- rock salt CaO: PBE electron band mass 0.58 m0 [lab value: CaO (phase not stated): electron mass = 0.5 m_e (700 K, Hall mobility)]
- M'-YTaO4 (space group P2/c): LDA electron band mass 1.60 m0
- Rb6Te2Se (space group #71): LDA electron band mass 0.28 m0
- SrGaSiH (space group P3m1), -1% biaxial strain in the (0001) plane: r2SCAN+D3(BJ) electron band mass 0.29 m0
- ordered Sn0.5Si0.5O2 (space group #109): r²SCAN electron band mass 0.30 m0
- SnCdS2 (space group #115): PBEsol (remark: doubtful) electron band mass 0.34 m0
- rock-salt CaSe (space group Fm-3m), -2% biaxial strain in the (001) plane: PBE (remark: doubtful) electron band mass 0.37 m0
- Na2HgO2 (space group I4/mmm): PBE electron band mass 0.53 m0
- cubic BaF2, -1.5% uniaxial deformation along [110]: PBEsol electron band mass 0.48 m0
- zinc blende CdTe, at 1 GPa: PBEsol electron band mass 0.06 m0 [lab value: CdTe (zincblende, F-43m) at ambient pressure: electron mass = 0.11 m_e (300 K)]
- GaAlN2 (space group R3m): r2SCAN+D4 electron band mass 0.24 m0
- zinc blende BP (space group #216), (111) plane strained biaxially by -1.5%: r²SCAN electron band mass 0.31 m0 [lab value: unstrained BP (zincblende, F-43m): electron mass = 0.67 m_e (300 K)]
- ordered AlAs0.25Sb0.75 (space group #115): PBEsol electron band mass 0.15 m0
- ordered In0.5Ga0.5N (space group #115): PBE electron band mass 0.05 m0
- KAs4O6I (space group #191): PBEsol electron band mass 0.37 m0
- ScInN2 (space group R3m): PBEsol electron band mass 0.20 m0
- hexagonal Na3Sb, (0001) plane strained biaxially by +2%: PBEsol electron band mass 0.06 m0
- rock salt MgO, (111) plane strained biaxially by -3.6%, remaining dimensions unchanged: LAK electron band mass 0.39 m0
- Li2CN2 (space group #139): PBEsol electron band mass 0.74 m0
- BGaP2 (space group #115): PBE+D3(BJ) electron band mass 0.25 m0
- tetragonal BaO2 (space group #139), at 7.5 GPa: r²SCAN electron band mass 0.51 m0
- zinc blende BN: PBEsol electron band mass 0.38 m0
- Al3As2Sb (space group I-4m2): LDA (remark: doubtful) electron band mass 0.33 m0
- NaCsS (space group #129): r²SCAN electron band mass 0.63 m0